- Cs2LiAsBr6 (Fm-3m): r²SCAN+rVV10 avg. Bader charge (Cs) 0.85 e, avg. Bader charge (Li) 0.91 e, avg. Bader charge (As) 1.09 e, avg. Bader charge (Br) -0.62 e